Calculated properties

[r²SCAN] Ho₂InNi₂ (#127): average volume of holmium atoms by Bader partitioning = 16.4 Å³, average volume of nickel atoms by Bader partitioning = 18.9 Å³, average volume of indium atoms by Bader partitioning = 25.9 Å³
[r²SCAN] AlBaCuPd (#160): average volume of barium atoms by Bader partitioning = 30.0 Å³, average volume of palladium atoms by Bader partitioning = 28.9 Å³, average volume of copper atoms by Bader partitioning = 21.5 Å³, average volume of aluminum atoms by Bader partitioning = 14.2 Å³
[r²SCAN] F₂OSeTb₂ (#176): average volume of terbium atoms by Bader partitioning = 14.1 Å³, average volume of oxygen atoms by Bader partitioning = 12.0 Å³, average volume of selenium atoms by Bader partitioning = 29.6 Å³, average volume of fluorine atoms by Bader partitioning = 12.5 Å³
[r²SCAN] PPd₈Zn₂ (#123): average volume of palladium atoms by Bader partitioning = 15.8 Å³, average volume of zinc atoms by Bader partitioning = 11.4 Å³, average volume of phosphorus atoms by Bader partitioning = 12.0 Å³